Computed values

Task: estimate the r²SCAN result for amorphous Al43Hf29Zr28 oxynitride with 8% N (remark: a learned potential made the glass).
Answer: ε(0) 16.9